Ru$_2$GeSi (space group Fm-3m, #225) by r2SCAN -> E$_f$ -0.4 eV/atom